Calculated properties

crystal & space group & system & theory & remark & metastable charge-state transition level (−3/−4) referenced to the VBM [eV] & metastable charge-state transition level (−3/−4) under the CBM [eV] \\
\hline
o-hafnia & Pca2$_{1}$ & complex formed by silicon replacing hafnium and a vacant hafnium site & HSE & Si_Hf–v_Hf(-4) may not be converged & 1.61 & 4.47 \\